According to PBEsol ΔSCF on r2SCAN geometries, a phosphorus–vacancy defect pair (P<sub>Si</sub>–V<sub>C</sub>) in 4H-silicon carbide (4H polytype, charge +1, on the C site with 4 Si at 1.88 to 1.90 Å and the Si site with 4 C at 1.89 to 1.90 Å, atom: P with 3 C at 1.86 Å, part of the defect) (remark: such values missed their lab check, which had only other elements) has a core-level P 2p binding-energy shift (relative to P on Si's site at charge +1) of -1.80 eV.
According to PBEsol ΔSCF on r2SCAN geometries, silicon-site phosphorus (P<sub>Si</sub>) in disilicon dinitride oxide (Si<sub>2</sub>N<sub>2</sub>O) (No. 36) (charge -1, atom: P with 1 O at 1.61 Å and 2 N at 1.76 to 1.78 Å, part of the defect) (remark: such values missed their lab check, which had only other elements) has a core-level P 2p binding-energy shift (relative to P on Si's site at charge +1) of -3.66 eV.
At the r2SCAN ΔSCF level, P on N's site next to interstitial Ga in wurtzite GaN (P63mc) (charge +1, atom: P with 5 Ga at 2.24 to 2.32 Å, part of the defect) (remark: such values missed their lab check, which had only other elements) shows a core-level P 2p binding-energy shift (relative to P on Ga's site at charge +2) of -5.20 eV, an initial-state part of the P 2p shift (relative to P on Ga's site at charge +2) of -4.62 eV and a final-state (screening) part of the P 2p shift (relative to P on Ga's site at charge +2) of -0.58 eV.
According to PBEsol ΔSCF on r2SCAN geometries, a phosphorus–hydrogen defect pair (P<sub>Si</sub>–H<sub>i</sub>) in beta-silicon nitride (charge -2, atom: P with 2 N at 1.79 to 1.81 Å and 1 Si at 2.23 Å, part of the defect) (remark: such values missed their lab check, which had only other elements) has a core-level P 2p binding-energy shift (relative to P on Si's site at charge +1) of -6.06 eV.